Computed values

Within vdW-DF3-opt1, a (11-20) slab of scandium oxide Sc2O in P-3m1 (slab thickness = 4.8 Å) is found to have a density of states within about 0.2 eV of the Fermi energy of 1.296 states/eV per atom. Within PBEsol+D4, a (010) film of Ga (about 12 Å thick, with In for the outermost Ga) (remark: doubtful) is found to have a density of states within about 0.2 eV of the Fermi energy of 0.388 states/eV per atom. Within r2SCAN+D3(BJ), a (110) slab of tungsten in Pm-3n (slab thickness = 15.1 Å) is found to have a density of states within about 0.2 eV of the Fermi energy of 0.717 states/eV per atom. A (110) slab of Ti-Mo-Al compound Ti3Mo2Al in P4/mmm (slab thickness = 9.1 Å) was studied in HSE, where its density of states within about 0.2 eV of the Fermi energy equals 0.766 states/eV per atom. A (100) slab of Pd-Ga-Al compound PdGaAl in I4mm (slab thickness = 5.0 Å) was studied in GGA-PBEsol, where its density of states within about 0.2 eV of the Fermi energy equals 0.380 states/eV per atom. A (110) slab of Ti-Pt-Zn compound TiPt2Zn2 in C2/m (slab thickness = 9.8 Å) was studied in HSEsol, where its density of states within about 0.2 eV of the Fermi energy equals 0.494 states/eV per atom. Within r²SCAN, a (001) slab of zirconium copper silicide ZrCuSi in Pnma (slab thickness = 3.6 Å) is found to have a density of states within about 0.2 eV of the Fermi energy of 0.707 states/eV per atom. Within WC, a (001) slab of Mo-Pd compound MoPd12 in Im-3 (slab thickness = 7.3 Å) is found to have a density of states within about 0.2 eV of the Fermi energy of 1.098 states/eV per atom.